Computed values

LaNi2AsN in Cmcm, (010) surface by PET-MAD, on structures that it relaxed and DFT didn't (remark: on the La side of (010), nearest to La and N) => H2 dissociation final-state energy EFS (adjacent fragments, ML potential energies and geometries) -0.29 eV
NiInSn in R-3m, (01-12) surface by PET-MAD => H2 dissociation final-state energy EFS (adjacent fragments, ML potential energies and geometries) -0.05 eV